DFT results

Compound & Space group & Method & ΔH_f [eV/atom] \\
\hline
PtPd3CoCu5 & Pmm2 & MACE-MPA-0 (machine-learned potential) & -0.04 \\
Mg2Ba2As2O & I4/mmm & MACE-MPA-0 (machine-learned potential) & -1.42 \\
CaZr2Mo & P4/mmm & r²SCAN & 0.14 \\
CoPt2AuGe2 & P-6m2 & MACE-MPA-0 (machine-learned potential) & 0.00 \\